HSE06 + spin-orbit coupling gives α-NaFeO2-type HfN₂Sr (space group R-3m, No. 166) an intrinsic carrier density at 600 K of 7.3e+14 per cm³ and an intrinsic carrier density at 900 K of 6e+16 per cm³. r²SCAN + spin-orbit coupling gives Ca2ZnBi2 (space group Cmc21) (remark: The undoped crystal's own electrons and holes change the coefficient by 10 μV/K or more up to 10¹⁹ per cm³ at 300 K, up to 10²⁰ at 600 K and up to 10²⁰ at 900 K, and the second set's often at heavier doping and lower temperature too. Those values, of which some even have their sign reversed, hang on the overlap, and on giving electrons and holes the same relaxation time. r2SCAN can close a real gap. HSE06 gives these bands no gap) an intrinsic carrier density at 300 K of 3.2e+19 per cm³, an intrinsic carrier density at 600 K of 4.5e+19 per cm³ and an intrinsic carrier density at 900 K of 6.5e+19 per cm³. r²SCAN + spin-orbit coupling gives MgZn4Te5 (space group P3m1) an intrinsic carrier density at 900 K of 1e+15 per cm³. r²SCAN + spin-orbit coupling gives Zr2TeS3 (space group C2/m) (remark: The undoped crystal's own electrons and holes change the coefficient by 10 μV/K or more up to 10¹⁹ per cm³ at 300 K, up to 10²⁰ at 600 K and up to 10²⁰ at 900 K, and the second set's often at heavier doping and lower temperature too. Those values hang on the gap, and on giving electrons and holes the same relaxation time. r2SCAN usually makes a gap too narrow. HSE06 gives these bands a gap of 0.39 eV) an intrinsic carrier density at 300 K of 4.3e+18 per cm³, an intrinsic carrier density at 600 K of 3.2e+19 per cm³ and an intrinsic carrier density at 900 K of 8.3e+19 per cm³. r²SCAN + spin-orbit coupling gives NaCl-type SSn (remark: The undoped crystal's own electrons and holes change the coefficient by 10 μV/K or more up to 10¹⁹ per cm³ at 300 K, up to 10²⁰ at 600 K and up to 10²⁰ at 900 K, and the second set's often at heavier doping and lower temperature too. Those values, of which some even have their sign reversed, hang on the gap, and on giving electrons and holes the same relaxation time. r2SCAN usually makes a gap too narrow. HSE06 gives these bands a gap of 0.15 eV) an intrinsic carrier density at 300 K of 1.5e+18 per cm³, an intrinsic carrier density at 600 K of 1.5e+19 per cm³ and an intrinsic carrier density at 900 K of 4.2e+19 per cm³. r²SCAN + spin-orbit coupling gives AgZn2GaO4 (space group I-42m) (remark: The undoped crystal's own electrons and holes change the coefficient by 10 μV/K or more up to 10¹⁹ per cm³ at 600 K and up to 10²⁰ at 900 K, and the second set's often at heavier doping and lower temperature too. Those values, of which some even have their sign reversed, hang on the gap, and on giving electrons and holes the same relaxation time. r2SCAN usually makes a gap too narrow. HSE06 gives these bands a gap of 1.60 eV) an intrinsic carrier density at 300 K of 7e+15 per cm³, an intrinsic carrier density at 600 K of 1.5e+18 per cm³ and an intrinsic carrier density at 900 K of 1e+19 per cm³. HSE06 + spin-orbit coupling gives Bi₂SrZn (space group I4/mmm, No. 139) an intrinsic carrier density at 300 K of 1.1e+20 per cm³, an intrinsic carrier density at 600 K of 2.1e+20 per cm³ and an intrinsic carrier density at 900 K of 3.4e+20 per cm³. r²SCAN + spin-orbit coupling predicts that AlCu₂GaTe₄ (space group I-4, No. 82) (remark: The undoped crystal's own electrons and holes change the coefficient by 10 μV/K or more up to 10¹⁸ per cm³ at 900 K, and the second set's often at heavier doping and lower temperature too. Those values hang on the gap, and on giving electrons and holes the same relaxation time. r2SCAN usually makes a gap too narrow. HSE06 gives these bands a gap of 1.39 eV) has an intrinsic carrier density at 600 K of 9.8e+15 per cm³ and an intrinsic carrier density at 900 K of 3.5e+17 per cm³.